{"compound": "Co2Pd(101) slab", "space_group": "I4/mmm, tetragonal", "method": "r²SCAN", "surface energy σ [J/m^2]": 2.0}